Relaxed structures from a DFT study of these cases:
- a 2-atom W cluster on bare rutile TiO2(110)
- a single W adatom on bare rutile TiO2(110)
- a 3-atom W cluster on bare rutile TiO2(110)
- a 4-atom W cluster on bare rutile TiO2(110)
- a 5-atom W cluster on bare rutile TiO2(110)
- a 6-atom W cluster on bare rutile TiO2(110)

They can include metastable forms and reference structures, such as a clean host or a free molecule. Learned potentials proposed many of the starting structures, and made any amorphous part.

A slab (H12O78Ti36W), relaxed in r2SCAN+rVV10 with the first 54 atoms held:
127
Lattice="10.9719 0 0 3.3121 10.4601 0 0 0 28.6" pbc="T T F"
H 0.693 0.504 2
H 3.074 2.247 2
H 5.455 3.991 2
H 7.836 5.734 2
H 10.216 7.477 2
H 12.597 9.221 2
H 6.2 1.511 2.433
O 2.484 1.582 2.391
O 4.865 3.325 2.391
H 8.581 3.255 2.433
H 10.962 4.998 2.433
O 7.245 5.068 2.391
H 2.371 6.741 2.433
O 9.626 6.812 2.391
H 4.751 8.485 2.433
O 12.007 8.555 2.391
H 7.132 10.228 2.433
O 3.415 10.298 2.391
O 6.676 0.872 3.001
O 9.057 2.615 3.001
O 11.438 4.358 3.001
O 2.846 6.102 3.001
O 5.227 7.845 3.001
O 7.608 9.588 3.001
Ti 0 0 4.27
Ti 5.486 0 4.27
O 9.032 0.152 4.27
O 4.321 1.591 4.27
Ti 2.381 1.743 4.27
Ti 7.867 1.743 4.27
O 11.413 1.895 4.27
O 6.701 3.335 4.27
Ti 4.761 3.487 4.27
Ti 10.247 3.487 4.27
O 2.821 3.639 4.27
O 9.082 5.078 4.27
Ti 1.656 5.23 4.27
Ti 7.142 5.23 4.27
O 5.202 5.382 4.27
O 11.463 6.822 4.27
Ti 4.037 6.973 4.27
Ti 9.523 6.973 4.27
O 7.583 7.125 4.27
O 2.871 8.565 4.27
Ti 6.417 8.717 4.27
Ti 11.903 8.717 4.27
O 9.964 8.869 4.27
O 5.252 10.308 4.27
O 6.676 0.872 5.538
O 9.057 2.615 5.538
O 11.438 4.358 5.538
O 2.846 6.102 5.538
O 5.227 7.845 5.538
O 7.608 9.588 5.538
O 2.408 1.729 6.317
O 4.781 3.467 6.318
O 7.161 5.218 6.315
O 9.54 6.97 6.317
O 11.916 8.711 6.318
O 3.33 10.45 6.315
O 8.639 0.702 7.54
Ti 1.204 0.869 7.471
Ti 6.712 0.882 7.534
Ti 3.591 2.608 7.476
Ti 5.967 4.357 7.474
Ti 8.35 6.093 7.467
O 7.184 7.672 7.535
Ti 10.729 7.84 7.479
Ti 7.594 9.56 7.524
Ti 13.111 9.581 7.47
O 5.669 9.74 7.548
O 4.747 1.018 7.606
O 11.018 2.442 7.559
Ti 9.082 2.618 7.627
O 7.126 2.769 7.552
O 2.43 4.183 7.556
Ti 11.458 4.355 7.639
O 9.502 4.511 7.572
O 4.808 5.931 7.558
Ti 2.853 6.089 7.642
O 11.882 6.258 7.569
Ti 5.224 7.828 7.628
O 3.293 8.001 7.572
O 9.562 9.424 7.592
O 2.4 1.726 8.869
O 4.784 3.472 8.868
O 7.152 5.223 8.866
O 9.531 6.981 8.869
O 11.912 8.724 8.868
O 3.327 10.456 8.866
O 6.783 0.923 9.545
O 11.469 4.355 9.545
O 2.851 6.081 9.546
O 7.523 9.501 9.53
O 9.08 2.605 9.563
O 5.238 7.83 9.563
Ti 8.806 10.443 10.436
Ti 2.401 1.721 10.653
Ti 4.796 3.467 10.654
Ti 7.158 5.222 10.651
Ti 9.527 6.973 10.652
Ti 11.915 8.729 10.653
Ti 3.33 10.451 10.652
O 9.077 0.127 11.012
O 4.362 1.555 10.975
Ti 8.036 1.845 10.994
O 11.481 1.853 10.97
O 6.711 3.355 11.007
Ti 10.34 3.531 10.986
O 2.894 3.557 11.009
O 9.084 5.127 10.961
Ti 1.681 5.227 10.992
O 5.239 5.315 10.972
Ti 3.996 6.921 10.988
O 11.428 6.887 11.003
O 7.609 7.083 11.01
O 2.84 8.591 10.963
Ti 6.298 8.609 10.989
O 9.961 8.891 10.981
O 5.242 10.317 11.005
O 9.146 2.661 12.103
O 11.478 4.369 12.095
O 2.845 6.08 12.095
O 5.18 7.79 12.102
O 6.916 1.027 12.444
O 7.451 9.453 12.365
W 5.524 0.006 12.97

A slab (H12O78Ti36W, net moment 2.5 μB), relaxed in r2SCAN+rVV10 with the first 54 atoms held:
127
Lattice="10.9719 0 0 3.3121 10.4601 0 0 0 28.6" pbc="T T F"
H 0.693 0.504 2
H 3.074 2.247 2
H 5.455 3.991 2
H 7.836 5.734 2
H 10.216 7.477 2
H 12.597 9.221 2
H 6.2 1.511 2.433
O 2.484 1.582 2.391
O 4.865 3.325 2.391
H 8.581 3.255 2.433
H 10.962 4.998 2.433
O 7.245 5.068 2.391
H 2.371 6.741 2.433
O 9.626 6.812 2.391
H 4.751 8.485 2.433
O 12.007 8.555 2.391
H 7.132 10.228 2.433
O 3.415 10.298 2.391
O 6.676 0.872 3.001
O 9.057 2.615 3.001
O 11.438 4.358 3.001
O 2.846 6.102 3.001
O 5.227 7.845 3.001
O 7.608 9.588 3.001
Ti 0 0 4.27
Ti 5.486 0 4.27
O 9.032 0.152 4.27
O 4.321 1.591 4.27
Ti 2.381 1.743 4.27
Ti 7.867 1.743 4.27
O 11.413 1.895 4.27
O 6.701 3.335 4.27
Ti 4.761 3.487 4.27
Ti 10.247 3.487 4.27
O 2.821 3.639 4.27
O 9.082 5.078 4.27
Ti 1.656 5.23 4.27
Ti 7.142 5.23 4.27
O 5.202 5.382 4.27
O 11.463 6.822 4.27
Ti 4.037 6.973 4.27
Ti 9.523 6.973 4.27
O 7.583 7.125 4.27
O 2.871 8.565 4.27
Ti 6.417 8.717 4.27
Ti 11.903 8.717 4.27
O 9.964 8.869 4.27
O 5.252 10.308 4.27
O 6.676 0.872 5.538
O 9.057 2.615 5.538
O 11.438 4.358 5.538
O 2.846 6.102 5.538
O 5.227 7.845 5.538
O 7.608 9.588 5.538
O 2.406 1.729 6.315
O 4.782 3.468 6.315
O 7.161 5.218 6.312
O 9.54 6.971 6.315
O 11.915 8.71 6.316
O 3.33 10.45 6.312
O 8.641 0.699 7.538
Ti 1.203 0.869 7.473
Ti 6.711 0.881 7.538
Ti 3.589 2.608 7.477
Ti 5.966 4.357 7.475
Ti 8.351 6.092 7.47
O 7.187 7.668 7.534
Ti 10.729 7.839 7.48
Ti 7.596 9.562 7.529
Ti 13.112 9.581 7.472
O 5.668 9.743 7.546
O 4.744 1.022 7.597
O 11.02 2.439 7.557
Ti 9.081 2.617 7.63
O 7.122 2.773 7.551
O 2.432 4.18 7.556
Ti 11.457 4.354 7.64
O 9.499 4.516 7.568
O 4.812 5.926 7.558
Ti 2.853 6.089 7.642
O 11.878 6.263 7.567
Ti 5.225 7.829 7.631
O 3.29 8.005 7.568
O 9.566 9.42 7.585
O 2.4 1.727 8.863
O 4.785 3.473 8.862
O 7.155 5.226 8.859
O 9.527 6.979 8.862
O 11.911 8.725 8.862
O 3.326 10.456 8.859
O 6.777 0.919 9.539
O 11.467 4.355 9.542
O 2.853 6.081 9.543
O 7.529 9.505 9.525
O 9.077 2.605 9.56
O 5.241 7.83 9.559
Ti 8.805 10.444 10.447
Ti 2.399 1.719 10.652
Ti 4.797 3.469 10.652
Ti 7.159 5.223 10.651
Ti 9.524 6.972 10.652
Ti 11.917 8.73 10.652
Ti 3.33 10.451 10.651
O 9.074 0.13 11.01
O 4.362 1.554 10.974
Ti 8.035 1.845 10.996
O 11.481 1.856 10.97
O 6.714 3.352 11.003
Ti 10.34 3.532 10.987
O 2.894 3.558 11.006
O 9.086 5.126 10.963
Ti 1.68 5.227 10.992
O 5.237 5.317 10.969
Ti 3.994 6.921 10.989
O 11.428 6.886 11.001
O 7.607 7.088 11.009
O 2.84 8.589 10.964
Ti 6.298 8.609 10.99
O 9.96 8.891 10.98
O 5.245 10.315 11.003
O 9.146 2.66 12.103
O 11.48 4.369 12.095
O 2.844 6.08 12.095
O 5.179 7.791 12.102
O 6.912 1.024 12.441
O 7.452 9.455 12.364
W 5.522 0.006 12.977

A slab (H12O78Ti36W, net moment 2.5 μB), relaxed in r2SCAN+rVV10 with the first 54 atoms held:
127
Lattice="10.9719 0 0 3.3121 10.4601 0 0 0 28.6" pbc="T T F"
H 0.693 0.504 2
H 3.074 2.247 2
H 5.455 3.991 2
H 7.836 5.734 2
H 10.216 7.477 2
H 12.597 9.221 2
H 6.2 1.511 2.433
O 2.484 1.582 2.391
O 4.865 3.325 2.391
H 8.581 3.255 2.433
H 10.962 4.998 2.433
O 7.245 5.068 2.391
H 2.371 6.741 2.433
O 9.626 6.812 2.391
H 4.751 8.485 2.433
O 12.007 8.555 2.391
H 7.132 10.228 2.433
O 3.415 10.298 2.391
O 6.676 0.872 3.001
O 9.057 2.615 3.001
O 11.438 4.358 3.001
O 2.846 6.102 3.001
O 5.227 7.845 3.001
O 7.608 9.588 3.001
Ti 0 0 4.27
Ti 5.486 0 4.27
O 9.032 0.152 4.27
O 4.321 1.591 4.27
Ti 2.381 1.743 4.27
Ti 7.867 1.743 4.27
O 11.413 1.895 4.27
O 6.701 3.335 4.27
Ti 4.761 3.487 4.27
Ti 10.247 3.487 4.27
O 2.821 3.639 4.27
O 9.082 5.078 4.27
Ti 1.656 5.23 4.27
Ti 7.142 5.23 4.27
O 5.202 5.382 4.27
O 11.463 6.822 4.27
Ti 4.037 6.973 4.27
Ti 9.523 6.973 4.27
O 7.583 7.125 4.27
O 2.871 8.565 4.27
Ti 6.417 8.717 4.27
Ti 11.903 8.717 4.27
O 9.964 8.869 4.27
O 5.252 10.308 4.27
O 6.676 0.872 5.538
O 9.057 2.615 5.538
O 11.438 4.358 5.538
O 2.846 6.102 5.538
O 5.227 7.845 5.538
O 7.608 9.588 5.538
O 2.413 1.744 6.32
O 4.796 3.47 6.336
O 7.16 5.202 6.336
O 9.526 6.952 6.32
O 11.92 8.71 6.312
O 3.328 10.453 6.311
O 8.638 0.699 7.528
Ti 1.219 0.847 7.467
Ti 6.671 0.752 7.469
O 4.744 1.016 7.529
O 11.046 2.45 7.539
Ti 3.595 2.576 7.506
Ti 9.181 2.59 7.47
Ti 5.914 4.426 7.462
O 9.512 4.507 7.529
Ti 8.378 6.079 7.505
Ti 10.743 7.821 7.468
O 9.555 9.393 7.538
Ti 13.113 9.576 7.489
O 2.441 4.188 7.599
Ti 11.478 4.372 7.637
O 4.807 5.93 7.595
O 11.879 6.259 7.56
O 7.183 7.66 7.598
O 3.287 8.007 7.577
Ti 7.591 9.56 7.636
O 5.672 9.748 7.56
O 7.143 2.742 7.713
Ti 2.842 6.105 7.665
Ti 5.233 7.857 7.667
O 10.97 0.028 8.85
O 11.889 8.736 8.85
O 2.383 1.743 8.862
O 4.858 3.447 8.922
O 7.161 5.134 8.922
O 9.535 6.98 8.861
O 6.599 0.862 9.477
O 9.098 2.693 9.477
O 11.39 4.386 9.578
O 2.812 6.125 9.564
O 5.226 7.891 9.563
O 7.606 9.647 9.577
Ti 7.309 2.514 9.708
Ti 0.103 0.032 10.656
Ti 2.304 1.786 10.669
Ti 4.616 3.592 10.713
Ti 7.094 5.407 10.713
Ti 9.518 7.068 10.67
Ti 11.85 8.638 10.656
O 2.824 8.643 10.938
O 4.298 1.709 11.012
O 11.319 1.909 11.036
O 2.783 3.675 11.015
Ti 10.316 3.661 10.987
O 8.986 5.142 11.011
Ti 12.649 5.32 11.034
O 5.18 5.423 10.994
Ti 3.978 7.062 11.018
O 7.571 7.179 11.014
Ti 6.335 8.728 11.034
O 9.987 8.969 11.037
Ti 8.621 10.451 10.985
O 6.603 3.48 11.129
O 11.409 6.871 11.067
O 5.231 10.38 11.063
O 9.081 0.094 11.303
W 8.129 1.396 12.119
O 11.422 4.424 12.12
O 2.825 6.167 12.123
O 5.182 7.891 12.123
O 7.56 9.629 12.12
O 6.449 0.978 12.474
O 9.034 2.871 12.474

A slab (H12O78Ti36W, net moment 2.4 μB), relaxed in PBEsol with the first 54 atoms held:
127
Lattice="10.9719 0 0 3.3121 10.4601 0 0 0 28.6" pbc="T T F"
H 0.693 0.504 2
H 3.074 2.247 2
H 5.455 3.991 2
H 7.836 5.734 2
H 10.216 7.477 2
H 12.597 9.221 2
H 6.2 1.511 2.433
O 2.484 1.582 2.391
O 4.865 3.325 2.391
H 8.581 3.255 2.433
H 10.962 4.998 2.433
O 7.245 5.068 2.391
H 2.371 6.741 2.433
O 9.626 6.812 2.391
H 4.751 8.485 2.433
O 12.007 8.555 2.391
H 7.132 10.228 2.433
O 3.415 10.298 2.391
O 6.676 0.872 3.001
O 9.057 2.615 3.001
O 11.438 4.358 3.001
O 2.846 6.102 3.001
O 5.227 7.845 3.001
O 7.608 9.588 3.001
Ti 0 0 4.27
Ti 5.486 0 4.27
O 9.032 0.152 4.27
O 4.321 1.591 4.27
Ti 2.381 1.743 4.27
Ti 7.867 1.743 4.27
O 11.413 1.895 4.27
O 6.701 3.335 4.27
Ti 4.761 3.487 4.27
Ti 10.247 3.487 4.27
O 2.821 3.639 4.27
O 9.082 5.078 4.27
Ti 1.656 5.23 4.27
Ti 7.142 5.23 4.27
O 5.202 5.382 4.27
O 11.463 6.822 4.27
Ti 4.037 6.973 4.27
Ti 9.523 6.973 4.27
O 7.583 7.125 4.27
O 2.871 8.565 4.27
Ti 6.417 8.717 4.27
Ti 11.903 8.717 4.27
O 9.964 8.869 4.27
O 5.252 10.308 4.27
O 6.676 0.872 5.538
O 9.057 2.615 5.538
O 11.438 4.358 5.538
O 2.846 6.102 5.538
O 5.227 7.845 5.538
O 7.608 9.588 5.538
O 2.407 1.728 6.32
O 4.783 3.467 6.32
O 7.163 5.217 6.319
O 9.542 6.969 6.321
O 11.917 8.709 6.321
O 3.331 10.449 6.319
O 8.641 0.699 7.537
Ti 1.214 0.858 7.474
Ti 6.716 0.87 7.538
Ti 3.599 2.595 7.481
O 7.124 2.771 7.548
Ti 5.975 4.344 7.474
Ti 8.361 6.08 7.474
O 7.187 7.668 7.533
Ti 10.74 7.827 7.481
Ti 7.604 9.554 7.528
Ti 13.123 9.567 7.475
O 5.669 9.742 7.544
O 4.745 1.022 7.595
O 11.021 2.438 7.557
Ti 9.087 2.608 7.623
O 2.433 4.179 7.556
Ti 11.464 4.346 7.637
O 9.501 4.514 7.567
O 4.813 5.926 7.556
Ti 2.86 6.08 7.639
O 11.88 6.262 7.567
Ti 5.233 7.821 7.625
O 3.292 8.003 7.568
O 9.566 9.42 7.584
O 2.401 1.726 8.866
O 4.786 3.472 8.865
O 7.158 5.224 8.864
O 9.528 6.976 8.866
O 11.913 8.722 8.865
O 3.327 10.454 8.864
O 6.775 0.917 9.539
O 11.468 4.354 9.543
O 2.854 6.082 9.544
O 7.53 9.505 9.524
O 9.077 2.604 9.556
O 5.242 7.832 9.556
Ti 8.804 10.443 10.444
Ti 2.404 1.718 10.655
Ti 4.796 3.465 10.654
Ti 7.16 5.223 10.652
Ti 9.525 6.978 10.654
Ti 11.913 8.73 10.654
Ti 3.33 10.453 10.653
O 9.076 0.132 11.013
O 4.361 1.556 10.976
Ti 8.044 1.853 10.985
O 11.482 1.853 10.974
O 6.716 3.354 11.011
Ti 10.344 3.538 10.982
O 2.895 3.558 11.013
O 9.084 5.128 10.972
Ti 1.68 5.228 10.989
O 5.24 5.315 10.976
Ti 3.99 6.918 10.984
O 11.429 6.887 11.011
O 7.606 7.086 11.014
O 2.84 8.592 10.971
Ti 6.29 8.602 10.98
O 9.963 8.889 10.981
O 5.242 10.313 11.01
O 9.149 2.662 12.099
O 11.481 4.37 12.092
O 2.845 6.08 12.093
O 5.178 7.788 12.097
O 6.914 1.025 12.444
O 7.458 9.457 12.359
W 5.526 0.005 12.966

A slab (H12O78Ti36W, net moment 2.5 μB), relaxed in rev-vdW-DF2 with the first 54 atoms held:
127
Lattice="10.9719 0 0 3.3121 10.4601 0 0 0 28.6" pbc="T T F"
H 0.693 0.504 2
H 3.074 2.247 2
H 5.455 3.991 2
H 7.836 5.734 2
H 10.216 7.477 2
H 12.597 9.221 2
H 6.2 1.511 2.433
O 2.484 1.582 2.391
O 4.865 3.325 2.391
H 8.581 3.255 2.433
H 10.962 4.998 2.433
O 7.245 5.068 2.391
H 2.371 6.741 2.433
O 9.626 6.812 2.391
H 4.751 8.485 2.433
O 12.007 8.555 2.391
H 7.132 10.228 2.433
O 3.415 10.298 2.391
O 6.676 0.872 3.001
O 9.057 2.615 3.001
O 11.438 4.358 3.001
O 2.846 6.102 3.001
O 5.227 7.845 3.001
O 7.608 9.588 3.001
Ti 0 0 4.27
Ti 5.486 0 4.27
O 9.032 0.152 4.27
O 4.321 1.591 4.27
Ti 2.381 1.743 4.27
Ti 7.867 1.743 4.27
O 11.413 1.895 4.27
O 6.701 3.335 4.27
Ti 4.761 3.487 4.27
Ti 10.247 3.487 4.27
O 2.821 3.639 4.27
O 9.082 5.078 4.27
Ti 1.656 5.23 4.27
Ti 7.142 5.23 4.27
O 5.202 5.382 4.27
O 11.463 6.822 4.27
Ti 4.037 6.973 4.27
Ti 9.523 6.973 4.27
O 7.583 7.125 4.27
O 2.871 8.565 4.27
Ti 6.417 8.717 4.27
Ti 11.903 8.717 4.27
O 9.964 8.869 4.27
O 5.252 10.308 4.27
O 6.676 0.872 5.538
O 9.057 2.615 5.538
O 11.438 4.358 5.538
O 2.846 6.102 5.538
O 5.227 7.845 5.538
O 7.608 9.588 5.538
O 2.404 1.73 6.327
O 4.782 3.471 6.327
O 7.162 5.218 6.326
O 9.542 6.966 6.327
O 11.92 8.708 6.327
O 3.332 10.45 6.326
Ti 1.199 0.878 7.495
Ti 3.583 2.617 7.497
Ti 5.96 4.366 7.495
Ti 8.347 6.1 7.494
Ti 10.724 7.848 7.496
Ti 7.597 9.571 7.546
Ti 13.108 9.588 7.494
O 8.641 0.699 7.563
Ti 6.702 0.883 7.555
O 4.743 1.023 7.604
O 11.02 2.439 7.583
O 7.122 2.773 7.576
O 2.432 4.181 7.58
O 9.499 4.515 7.595
O 4.812 5.928 7.583
O 11.879 6.263 7.591
O 7.188 7.669 7.559
O 3.292 8.005 7.595
O 9.568 9.418 7.59
O 5.668 9.744 7.571
Ti 9.075 2.619 7.661
Ti 11.452 4.36 7.674
Ti 2.849 6.096 7.676
Ti 5.226 7.835 7.663
O 2.4 1.73 8.893
O 4.782 3.474 8.893
O 7.154 5.227 8.894
O 9.526 6.981 8.893
O 11.908 8.726 8.893
O 3.324 10.458 8.894
O 6.767 0.907 9.572
O 9.074 2.598 9.598
O 11.468 4.349 9.584
O 2.858 6.079 9.585
O 5.25 7.831 9.598
O 7.545 9.511 9.559
Ti 8.808 10.442 10.514
Ti 2.404 1.718 10.692
Ti 4.796 3.465 10.692
Ti 7.161 5.22 10.692
Ti 9.528 6.973 10.692
Ti 11.915 8.725 10.692
Ti 3.331 10.45 10.692
O 4.359 1.557 11.02
Ti 8.039 1.843 11.044
O 11.478 1.855 11.02
Ti 10.343 3.531 11.041
O 9.087 5.12 11.013
Ti 1.682 5.224 11.049
O 5.239 5.319 11.02
Ti 3.994 6.917 11.043
O 2.846 8.587 11.015
Ti 6.299 8.604 11.038
O 9.966 8.884 11.03
O 9.072 0.128 11.062
O 6.715 3.346 11.052
O 2.89 3.563 11.059
O 11.434 6.878 11.056
O 7.61 7.089 11.06
O 5.25 10.313 11.052
O 9.144 2.659 12.166
O 11.479 4.368 12.163
O 2.846 6.081 12.163
O 5.182 7.792 12.165
O 7.455 9.456 12.44
O 6.907 1.02 12.513
W 5.521 0.003 13.07

A slab (H12O78Ti36W2), relaxed in r2SCAN+rVV10 with the first 54 atoms held:
128
Lattice="10.9719 0 0 3.3121 10.4601 0 0 0 28.6" pbc="T T F"
H 0.693 0.504 2
H 3.074 2.247 2
H 5.455 3.991 2
H 7.836 5.734 2
H 10.216 7.477 2
H 12.597 9.221 2
H 6.2 1.511 2.433
O 2.484 1.582 2.391
O 4.865 3.325 2.391
H 8.581 3.255 2.433
H 10.962 4.998 2.433
O 7.245 5.068 2.391
H 2.371 6.741 2.433
O 9.626 6.812 2.391
H 4.751 8.485 2.433
O 12.007 8.555 2.391
H 7.132 10.228 2.433
O 3.415 10.298 2.391
O 6.676 0.872 3.001
O 9.057 2.615 3.001
O 11.438 4.358 3.001
O 2.846 6.102 3.001
O 5.227 7.845 3.001
O 7.608 9.588 3.001
Ti 0 0 4.27
Ti 5.486 0 4.27
O 9.032 0.152 4.27
O 4.321 1.591 4.27
Ti 2.381 1.743 4.27
Ti 7.867 1.743 4.27
O 11.413 1.895 4.27
O 6.701 3.335 4.27
Ti 4.761 3.487 4.27
Ti 10.247 3.487 4.27
O 2.821 3.639 4.27
O 9.082 5.078 4.27
Ti 1.656 5.23 4.27
Ti 7.142 5.23 4.27
O 5.202 5.382 4.27
O 11.463 6.822 4.27
Ti 4.037 6.973 4.27
Ti 9.523 6.973 4.27
O 7.583 7.125 4.27
O 2.871 8.565 4.27
Ti 6.417 8.717 4.27
Ti 11.903 8.717 4.27
O 9.964 8.869 4.27
O 5.252 10.308 4.27
O 6.676 0.872 5.538
O 9.057 2.615 5.538
O 11.438 4.358 5.538
O 2.846 6.102 5.538
O 5.227 7.845 5.538
O 7.608 9.588 5.538
O 2.402 1.733 6.302
O 4.796 3.48 6.293
O 7.151 5.215 6.296
O 9.541 6.958 6.3
O 11.928 8.709 6.315
O 3.328 10.443 6.316
Ti 1.228 0.878 7.446
Ti 3.647 2.65 7.446
Ti 10.704 7.814 7.438
O 8.643 0.699 7.544
Ti 8.293 6.045 7.482
Ti 2.852 6.085 7.549
Ti 5.253 7.848 7.549
O 9.565 9.414 7.543
Ti 13.11 9.577 7.483
Ti 6.681 0.85 7.557
O 4.753 1.017 7.583
O 11.021 2.444 7.554
Ti 9.083 2.606 7.572
O 7.134 2.745 7.585
O 2.424 4.198 7.561
Ti 5.99 4.359 7.615
O 9.518 4.5 7.576
O 4.794 5.951 7.574
O 11.884 6.253 7.561
O 7.178 7.684 7.569
O 3.292 8.001 7.56
O 5.678 9.744 7.562
Ti 11.451 4.35 7.734
Ti 7.623 9.576 7.745
O 4.742 3.474 8.805
O 7.191 5.226 8.801
O 9.567 6.997 8.848
O 2.364 1.711 8.854
O 11.925 8.715 8.88
O 3.32 10.446 8.881
O 6.72 0.757 9.54
O 2.782 6.132 9.538
O 5.23 7.929 9.545
O 9.138 2.569 9.551
O 11.464 4.346 9.6
O 7.629 9.57 9.604
Ti 2.346 1.69 10.625
O 6.674 3.284 10.627
O 5.192 5.392 10.631
Ti 9.57 7.003 10.627
Ti 3.974 7.072 10.62
Ti 7.944 1.616 10.678
Ti 4.67 3.403 10.713
Ti 11.909 8.697 10.662
Ti 3.344 10.454 10.663
Ti 7.257 5.227 10.794
O 4.236 1.553 10.919
O 2.772 3.531 10.924
O 9.196 5.173 10.923
O 7.722 7.153 10.949
O 11.398 1.825 11.04
O 11.517 6.872 11.043
O 2.865 8.588 11.044
O 5.206 10.282 11.042
Ti 5.5 0.026 11.08
O 9.079 0.106 11.051
Ti 10.236 3.505 11.063
Ti 1.683 5.197 11.072
Ti 6.479 8.655 11.076
O 10.051 8.875 11.056
O 6.614 1.164 12.071
O 8.792 2.828 12.086
O 11.459 4.34 12.142
O 3.127 5.898 12.083
O 5.351 7.494 12.086
O 7.624 9.588 12.144
W 6.747 3.456 12.582
W 5.186 5.387 12.586

A slab (H12O78Ti36W2), relaxed in r2SCAN+rVV10 with the first 54 atoms held:
128
Lattice="10.9719 0 0 3.3121 10.4601 0 0 0 28.6" pbc="T T F"
H 0.693 0.504 2
H 3.074 2.247 2
H 5.455 3.991 2
H 7.836 5.734 2
H 10.216 7.477 2
H 12.597 9.221 2
H 6.2 1.511 2.433
O 2.484 1.582 2.391
O 4.865 3.325 2.391
H 8.581 3.255 2.433
H 10.962 4.998 2.433
O 7.245 5.068 2.391
H 2.371 6.741 2.433
O 9.626 6.812 2.391
H 4.751 8.485 2.433
O 12.007 8.555 2.391
H 7.132 10.228 2.433
O 3.415 10.298 2.391
O 6.676 0.872 3.001
O 9.057 2.615 3.001
O 11.438 4.358 3.001
O 2.846 6.102 3.001
O 5.227 7.845 3.001
O 7.608 9.588 3.001
Ti 0 0 4.27
Ti 5.486 0 4.27
O 9.032 0.152 4.27
O 4.321 1.591 4.27
Ti 2.381 1.743 4.27
Ti 7.867 1.743 4.27
O 11.413 1.895 4.27
O 6.701 3.335 4.27
Ti 4.761 3.487 4.27
Ti 10.247 3.487 4.27
O 2.821 3.639 4.27
O 9.082 5.078 4.27
Ti 1.656 5.23 4.27
Ti 7.142 5.23 4.27
O 5.202 5.382 4.27
O 11.463 6.822 4.27
Ti 4.037 6.973 4.27
Ti 9.523 6.973 4.27
O 7.583 7.125 4.27
O 2.871 8.565 4.27
Ti 6.417 8.717 4.27
Ti 11.903 8.717 4.27
O 9.964 8.869 4.27
O 5.252 10.308 4.27
O 6.676 0.872 5.538
O 9.057 2.615 5.538
O 11.438 4.358 5.538
O 2.846 6.102 5.538
O 5.227 7.845 5.538
O 7.608 9.588 5.538
O 2.386 1.728 6.289
O 4.78 3.471 6.29
O 7.164 5.223 6.302
O 9.54 6.96 6.302
O 11.925 8.711 6.29
O 3.351 10.452 6.289
Ti 5.946 4.308 7.435
Ti 10.768 7.863 7.435
O 8.629 0.71 7.548
Ti 3.521 2.548 7.479
O 7.122 2.768 7.549
O 9.497 4.519 7.541
O 4.803 5.923 7.531
Ti 8.37 6.067 7.467
O 11.891 6.262 7.542
O 7.196 7.669 7.531
O 9.573 9.417 7.54
Ti 13.196 9.617 7.479
Ti 1.221 0.845 7.634
O 4.754 1.014 7.561
O 11.01 2.466 7.564
Ti 9.078 2.576 7.598
O 2.418 4.197 7.563
Ti 11.469 4.358 7.591
Ti 5.256 7.799 7.586
O 3.305 7.989 7.574
Ti 7.633 9.574 7.604
O 5.685 9.719 7.579
Ti 6.689 0.861 7.711
Ti 2.863 6.095 7.728
O 2.435 1.738 8.796
O 4.804 3.511 8.829
O 11.89 8.682 8.83
O 14.26 10.453 8.796
O 7.16 5.231 8.857
O 9.533 6.962 8.857
O 9.018 2.64 9.52
O 11.424 4.444 9.518
O 5.279 7.729 9.518
O 7.686 9.535 9.525
O 6.696 0.858 9.573
O 2.865 6.088 9.584
O 11.446 1.932 10.623
Ti 4.804 3.514 10.619
Ti 7.141 5.219 10.643
Ti 9.555 6.965 10.643
Ti 11.893 8.669 10.62
O 5.253 10.249 10.622
Ti 10.206 3.579 10.713
Ti 6.481 8.594 10.717
Ti 2.491 1.739 10.81
Ti 14.207 10.443 10.81
O 8.947 0.035 10.916
O 4.439 1.685 10.909
O 2.957 3.668 10.936
O 2.769 8.513 10.932
Ti 5.493 0.009 11.039
Ti 7.884 1.706 11.038
O 6.753 3.385 11.017
O 9.066 5.103 11.025
O 5.283 5.388 11.032
O 11.413 6.791 11.027
O 7.631 7.077 11.033
O 9.945 8.795 11.022
Ti 1.7 5.171 11.058
Ti 4.016 7.003 11.057
O 6.691 0.861 12.119
O 9.315 2.405 12.068
O 11.537 4.053 12.062
O 2.86 6.09 12.126
O 5.16 8.126 12.061
O 7.381 9.78 12.072
W 11.363 1.782 12.585
W 5.335 10.401 12.585
